{"formula": "Y₂RhSn₂", "sg": "C2/m", "xc": "DFT-r2SCAN", "nearest-neighbour Rh–Sn distance [angstrom]": 2.64, "nearest-neighbour Y–Rh distance [angstrom]": 3.05}
{"formula": "GdPd₂Cd", "sg": "P6₃/mmc", "xc": "DFT-r2SCAN", "atomic volume [Å^3/atom]": 20.3}